{"formula": "Y4N2Br5Cl", "sg": "Cm", "xc": "HSE06", "volume [Å³ per atom]": 28}